Computed values

HSE06 on r2SCAN+rVV10 geometries predicts that an unsupported (001) nanosheet comprising 6 cationic layers of orthorhombic Pca21-HfO2 (polar axis c, with 1 NH3 taken up on each face per 26 Å² cell, faces named by its polarization as cut) (remark: not checked against measurements; the film left that phase as it relaxed, and what it became depends on the search; sensitive to the arrangement of H; the k-mesh can miss a band edge) has an ionization potential (IP) on the positive-polarization side of 6.08 eV, an ionization potential of the negatively polarized surface of 6.08 eV, an electron affinity of the positive polar surface of 1.06 eV, an electron affinity (negative polarization face) of 1.06 eV and a calculated band gap Eg (counting any surface states) of 5.02 eV. r2SCAN+rVV10 gives a free-standing (100) film of 4 cation layers cut from polar orthorhombic (Pca21) ZrO2 (polar axis c, with 2 × (O replaced by 2 F) on each face per 26 Å² cell) (remark: not checked against measurements; the k-mesh can miss a band edge) an energy from the valence band maximum to the vacuum level (average of both surfaces) of 9.56 eV, an electron affinity χ (two-surface average) of 4.93 eV and a calculated band gap Eg (counting any surface states) of 4.63 eV. r2SCAN+rVV10 predicts that an unsupported (001) nanosheet comprising 6 cationic layers of orthorhombic Pca21-Hf0.5Zr0.5O2 (polar axis c, Hf and Zr in alternate planes, with 3 H2O taken up on each face and 1 × (H⁺ taken off on the positive face and H⁺ added on the negative face) per 26 Å² cell) (remark: the same calculation in HSE06 missed its lab check; some molecules are loosely bound and turn easily; sensitive to the arrangement of H; the k-mesh can miss a band edge) has a depth of the bulk valence band maximum below the vacuum level of the positive polar face of 6.35 eV and an ionization energy from the bulk VBM at the negative polar surface of 5.40 eV. one-shot HSE06 on r2SCAN+rVV10 orbitals and geometries gives a free-standing α-Al2O3(11-20) slab (corundum, R-3c) with 8 cation layers (indexed on a 4.8 × 4.8 × 13.0 Å cell, bare) (remark: this method missed its lab check; the k-mesh can miss a band edge) an average bulk-referenced IP of the two surfaces of 9.63 eV. one-shot HSE06 on r2SCAN+rVV10 orbitals and geometries predicts that an unsupported (100) nanosheet comprising 6 cationic layers of orthorhombic Pca21-ZrO2 (polar axis c, 1×2 cell, bare, doped with 1 Si for Zr per 51 Å² cell, dopants in the second cation layer) (remark: not checked against measurements; includes the doped film's leaving its phase; the k-mesh can miss a band edge) has an ionisation energy at the face closer to the dopants of 8.34 eV, an E_vac − E_VBM at the far surface of 8.40 eV, an electron affinity (EA) at the face closest to the dopants of 3.19 eV, an electron affinity χ on the far side of the film of 3.24 eV and a calculated band gap Eg (counting any surface states) of 5.16 eV. r2SCAN+rVV10 gives a free-standing rock-salt (Fm-3m) AlN(100) slab with 9 cation layers (bare) (remark: the same calculation in HSE06 missed its lab check; the k-mesh can miss a band edge) an average bulk-referenced IP of the two surfaces of 4.85 eV. one-shot HSE06 on r2SCAN+rVV10 orbitals and geometries predicts that a freestanding 6-cation-layer (001) slab cleaved from bulk C2/m β-Ga2O3 (indexed on a 12.2 × 3.0 × 5.8 Å cell, 2×1 cell, with 2 HCl taken up on each face per 37 Å² cell) (remark: not checked against measurements; sensitive to the arrangement of H; the k-mesh can miss a band edge) has an energy from the valence band maximum to the vacuum level (average of both surfaces) of 7.38 eV, an electron affinity χ (two-surface average) of 4.54 eV and a calculated band gap Eg (counting any surface states) of 2.85 eV. one-shot HSE06 on r2SCAN+rVV10 orbitals and geometries predicts that a free-standing (110) film of 8 cation layers cut from cubic (fluorite, Fm-3m) CeO2 (with 2 × (O replaced by NH) on each face per 42 Å² cell) (remark: not checked against measurements; sensitive to the arrangement of H; the k-mesh can miss a band edge) has an energy from the valence band maximum to the vacuum level (average of both surfaces) of 4.79 eV. r2SCAN+rVV10 gives an unsupported (001) nanosheet comprising 6 cationic layers of orthorhombic Pca21-Hf0.5Zr0.5O2 (polar axis c, Hf and Zr in alternate planes, 1×2 cell, with 2 × (OH⁻ added on the positive face and H⁺ added on the negative face), doped with 1 Si for Hf per 53 Å² cell, dopants in the outermost cation layer at the polarization's positive face) (remark: not checked against measurements; sensitive to the arrangement of H; the k-mesh can miss a band edge) an ionization potential (IP) on the positive-polarization side of 6.68 eV, an ionization potential of the negatively polarized surface of 5.87 eV, an electron affinity of the positive polar surface of 2.49 eV, an electron affinity (negative polarization face) of 1.68 eV and a calculated band gap Eg (counting any surface states) of 4.19 eV. r2SCAN+rVV10 predicts that a free-standing (001) film of 3 cation layers cut from rutile (P42/mnm) SnO2 (bare) (remark: the same calculation in HSE06 missed its lab check; the k-mesh can miss a band edge) has an average bulk-referenced IP of the two surfaces of 6.91 eV. one-shot HSE06 on r2SCAN+rVV10 orbitals and geometries predicts that a free-standing (-111) film of 6 cation layers cut from monoclinic (P21/c) HfO2 (bare, doped with 1 Ca for Hf and 1 O vacancy per 44 Å² cell, dopants in the middle layers) (remark: not checked against measurements; the k-mesh can miss a band edge) has an ionisation energy on the higher-vacuum-level side of 7.60 eV, an ionization energy (IE) on the side with the lower vacuum energy of 7.45 eV, an electron affinity Eea of the termination with the higher vacuum energy of 2.93 eV, an electron affinity (EA) on the lower-vacuum-level side of 2.77 eV and a calculated band gap Eg (counting any surface states) of 4.68 eV. HSE06 on r2SCAN+rVV10 geometries gives an unsupported ultrathin film of rutile-phase TiO2 (P42/mnm) consisting of 6 cation planes parallel to (100) (bare) (remark: this method missed its lab check; the k-mesh can miss a band edge) an average bulk-referenced IP of the two surfaces of 8.44 eV.